{"compound": "MgSc2GeO6", "space_group": "P-3m1", "system": "+1.6% biaxial strain in the (0001) plane, other dimensions held", "method": "DFT (r2SCAN)", "remark": "doubtful: differences from other cells or methods may come from unequal k-meshes, smearings or other settings; without LO-TO splitting", "highest zone-center phonon [cm-1]": 784}
{"compound": "rhombohedral ordered Sc0.5In0.5N", "space_group": "R-3m, No. 166", "system": "(0001)-plane biaxial strain: +0.8%", "method": "DFT (r2SCAN)", "strain normal to the (0001) plane [%]": -0.415}
{"compound": "cubic MnRhPtGa", "space_group": "F-43m, No. 216", "method": "PET-OMat-S (machine-learned potential)", "remark": "without LO-TO splitting", "highest zone-center phonon [cm-1]": 216}
{"compound": "hexagonal YTlSe2", "space_group": "P6_3/mmc, No. 194", "method": "hybrid DFT (HSE06)", "calculated band gap [eV]": 1.80}
{"compound": "monoclinic LaAlSeS", "space_group": "Pm, No. 6", "system": "(001)-plane biaxial strain: -1.6%", "method": "HISS", "volume [Å³/atom]": 23.2}
{"compound": "Al4TeSeS2Br4", "space_group": "P1", "method": "rVV10", "formation energy [eV/atom]": -1.14}
{"compound": "monoclinic Ge2SnTe4", "space_group": "C2/m, No. 12", "method": "hybrid DFT (HSE06)", "density of states within about 0.4 eV of the Fermi level [states/eV per atom]": 0.320}
{"compound": "Mg2LaHg2", "space_group": "Fmmm", "method": "DFT-PBEsol", "volume [Å³/atom]": 24.7}
{"compound": "hexagonal Ti3W3Ge2Si", "space_group": "P-62m, No. 189", "method": "DFT (r2SCAN)", "volume [Å³/atom]": 15.4}
{"compound": "Fe3Ge", "space_group": "Pm-3m", "method": "hybrid DFT (HSE06)", "magnetic moment [μB/atom]": 2.11, "experiment": "saturation moment per atom 1.65 μB (cubic)"}
{"compound": "trigonal BaIrPdO6", "space_group": "P312, No. 149", "system": "biaxially strained by -2.4% in the (0001) plane, cell otherwise fixed", "method": "DFT (r2SCAN)", "remark": "without LO-TO splitting", "highest zone-center phonon [cm-1]": 717}
{"compound": "rhombohedral Li4AgCl5", "space_group": "R3m, No. 160", "system": "uniaxial strain ∥ [1-100]: +2%", "method": "DFT (LDA)", "calculated band gap [eV]": 2.50}
{"compound": "monoclinic MgVI3Br", "space_group": "C2/m, No. 12", "method": "HLE17", "largest spin moment on one atom [μB]": 2.845}
{"compound": "tetragonal TiNb3W2Al2", "space_group": "I4mm, No. 107", "method": "PET-OMAD-S (machine-learned potential)", "shear modulus (Hill average) [GPa]": 71.62, "Young's modulus (Hill average) [GPa]": 187.7, "highest zone-centre vibration of the computed cell [cm⁻¹]": 325.3, "energy of mixing from Ti2WAl and Nb2WAl in the P4/mmm structure [meV/atom]": -12.97, "Poisson's ratio (Hill average)": 0.311, "longitudinal speed of sound in a polycrystal [km/s]": 5.239}
{"compound": "orthorhombic ScAlB4", "space_group": "Pmmm, No. 47", "method": "hybrid DFT (HSE06)", "density of states within about 0.4 eV of the Fermi level [states/eV per atom]": 0.164}
{"compound": "cubic Ca2AuP", "space_group": "Fm-3m, No. 225", "method": "PET-OMAD-S (machine-learned potential)", "remark": "without LO-TO splitting", "highest zone-center phonon [cm-1]": 201}
{"compound": "rhombohedral Ti3O", "space_group": "R-3c, No. 167", "method": "DFT (r2SCAN)", "density of states within about 0.2 eV of the Fermi level [states/eV per atom]": 0.501}
{"compound": "hexagonal InGaBP3", "space_group": "P6_3mc, No. 186", "system": "(0001)-plane biaxial strain: -3%", "method": "DFT-PBEsol", "lowest optical phonon at the zone centre (negative if imaginary) [cm⁻¹]": 35.96}
{"compound": "zinc-blende AlN", "system": "uniaxial strain ∥ [111]: +0.75%", "method": "GW (G0W0 from HSE06)", "calculated band gap [eV]": 5.32, "experiment": "unstrained AlN (zincblende, F-43m): band gap 5.4 eV (0 K)"}
{"compound": "hexagonal CsVCl3", "method": "hybrid DFT (HSE06)", "remark": "not the ground state", "magnetic moment [μB/atom]": 0.60}
{"compound": "TaMo3Se7Te", "space_group": "P3m1", "system": "at 4.5 GPa", "method": "optB88-vdW", "calculated band gap [eV]": 0.00}
{"compound": "orthorhombic Ge2Sn4SiC", "space_group": "Amm2, No. 38", "system": "uniaxial strain ∥ [100]: +1.6%", "method": "DFT (r2SCAN)", "remark": "without LO-TO splitting", "highest zone-center phonon [cm-1]": 492}
{"compound": "cubic La3SnO", "space_group": "Pm-3m, No. 221", "system": "(001)-plane biaxial strain: +0.8%", "method": "SevenNet-0 (machine-learned potential)", "lowest optical phonon at the zone centre (negative if imaginary) [cm⁻¹]": 35.81}
{"compound": "tetragonal K2ScH5", "space_group": "P4/mmm, No. 123", "method": "DFT (r2SCAN)", "remark": "doubtful", "electron effective mass [m_e]": 1.12}